Simulation summary

Task: estimate the r²SCAN+U result for Li7Fe2O9 in P1, triclinic.
Answer: heat of formation -1.7 eV/atom

Q: What does r2SCAN give for Th2Mn2Ge2C in C2/m, monoclinic?
A: The largest local moment is 2.86 μ_B, the volume magnetization μ_0M is 0.00 T, the magnitude of the spin polarisation P at the Fermi energy is 0.0 % and the lowest energy among non-FM spin configurations, referenced to FM is -188 meV per magnetic atom.

Q: What does r2SCAN give for Tl2CdSnS4 in I-42m, tetragonal?
A: The atomic volume is 26 Å³/atom.

Q: What does r2SCAN give for NaZn4SbAs2 in R-3m, rhombohedral?
A: The mass per unit volume is 5.33 g cm⁻³, the decomposition energy ΔE_d (compound minus competing phases) is 6 meV atom⁻¹, the cohesion energy is 2.20 eV/atom and the DOS(E_F) is 0.071 per eV per atom.

Q: What does r²SCAN+rVV10 give for UNbO4Cl2 in P21/m, monoclinic?
A: The magnetic moment per atom is 0.0 μ_B/atom.

Q: What does r2SCAN give for Sc2Co17 in R-3m, rhombohedral?
A: The heat of formation is -0.1 eV/atom.

Q: What does r2SCAN give for HfTaCo6Be2B2 in P6/mmm?
A: The shear modulus G is 95 GPa and the elastic modulus (E) is 247 GPa.

Task: estimate the r²SCAN+U result for RbFeO3 in P63/mmc, hexagonal.
Answer: heat of formation -1.3 eV/atom